The indium–rhodium anti-site defect pair in In4 Rh2 Sc5 (Pbam, #55) (charge: 0) was studied in DFT (r2SCAN), where its swap energy ΔE_swap for two nearby atoms equals 1.33 eV.

Within r²SCAN+rVV10, P and Se on each other's sites in Sr2P2Se6 (P21/c) (charge: 0) is found to have a swap energy ΔE_swap for two nearby atoms of 3.62 eV.

Within DFT (r2SCAN), Nb and Rh on each other's sites in NbRh (Pmma) (charge: 0) is found to have a swap energy ΔE_swap for two nearby atoms of 0.89 eV.

Mg and Sr on each other's sites in SrMgPd (Pnma) (charge: 0) was studied in DFT (r2SCAN), where its swap energy ΔE_swap for two nearby atoms equals 1.13 eV.

Within DFT (r2SCAN), the mercury–magnesium anti-site defect pair in Hg1 Mg2 S3 (Fdd2, #43) (charge: 0) is found to have a swap energy ΔE_swap for two nearby atoms of 0.02 eV.

The germanium–zinc anti-site defect pair in chalcopyrite ZnGeAs2 (charge: 0) was studied in DFT (r2SCAN), where its swap energy ΔE_swap for two nearby atoms equals 0.86 eV.

Within DFT (r2SCAN), Al and Zr on each other's sites in CrB-type ZrAl (Cmcm) (charge: 0) is found to have a swap energy ΔE_swap for two nearby atoms of 2.25 eV.

Within DFT (r2SCAN), Al and Mn on each other's sites in τ-MnAl (P4/mmm) (charge: 0) is found to have a swap energy ΔE_swap for two nearby atoms of 1.11 eV.

The aluminum–copper anti-site defect pair in Al3 Cu1 La1 (I4mm, #107) (charge: 0) was studied in DFT (r2SCAN), where its swap energy ΔE_swap for two nearby atoms equals 0.21 eV.

Fe and V on each other's sites in Ti2V3Fe (R-3m) (charge: 0) was studied in DFT (r2SCAN), where its swap energy ΔE_swap for two nearby atoms equals 0.38 eV.

B and Nd on each other's sites in Nd2BC (C2/m) (charge: 0) was studied in r²SCAN+rVV10 (remark: ends as another defect, in which an exchanged atom lies far from the site that it was given), where its swap energy ΔE_swap for two nearby atoms equals 5.53 eV.

Within DFT (r2SCAN), the gadolinium–scandium anti-site defect pair in perovskite GdScO3 (charge: 0) is found to have a swap energy ΔE_swap for two nearby atoms of 1.75 eV.

The gallium–magnesium anti-site defect pair in weberite-type Ag2MgGaF7 (charge: 0) was studied in DFT (r2SCAN), where its swap energy ΔE_swap for two nearby atoms equals 0.34 eV.

The bismuth–scandium anti-site defect pair in NaCl-type ScBi (charge: 0) was studied in r²SCAN+rVV10, where its swap energy ΔE_swap for two nearby atoms equals 6.90 eV.

Within r²SCAN+rVV10, the antimony–vanadium anti-site defect pair in S4 Sb1 V1 (C2/m, #12) (charge: 0) is found to have a swap energy ΔE_swap for two nearby atoms of 0.67 eV.

The scandium–tantalum anti-site defect pair in Ge1 O6 Sc1 Ta1 (P42nm, #102) (charge: 0) was studied in DFT (r2SCAN), where its swap energy ΔE_swap for two nearby atoms equals 0.31 eV.

Within DFT (r2SCAN), the germanium–lutetium anti-site defect pair in tetragonal Lu2Ge2O7 (charge: 0) is found to have a swap energy ΔE_swap for two nearby atoms of 3.75 eV.

Within DFT (r2SCAN), Ca and Nb on each other's sites in CaNb2O6 (Pbcn) (charge: 0) is found to have a swap energy ΔE_swap for two nearby atoms of 2.40 eV.

Si and Ti on each other's sites in C49 TiSi2 (Cmcm) (charge: 0) was studied in DFT (r2SCAN), where its swap energy ΔE_swap for two nearby atoms equals 3.93 eV.

Within DFT (r2SCAN), the aluminum–zirconium anti-site defect pair in Al3 Zr4 (P6/mmm, #191) (charge: 0) is found to have a swap energy ΔE_swap for two nearby atoms of 2.58 eV.

Within DFT (r2SCAN), the copper–ruthenium anti-site defect pair in Cu3 Ru1 Y4 (P4/mmm, #123) (charge: 0) is found to have a swap energy ΔE_swap for two nearby atoms of 0.03 eV.

Within DFT (r2SCAN), Ga and Gd on each other's sites in GdGaO3 (Pnma) (charge: 0) is found to have a swap energy ΔE_swap for two nearby atoms of 3.22 eV.

Al and Ti on each other's sites in AlTi7N8 (Fm-3m) (charge: 0) was studied in DFT (r2SCAN), where its swap energy ΔE_swap for two nearby atoms equals -0.45 eV.

The barium–strontium anti-site defect pair in Ba6 Mg1 Sr2 (C2/m, #12) (charge: 0) was studied in DFT (r2SCAN), where its swap energy ΔE_swap for two nearby atoms equals -0.02 eV.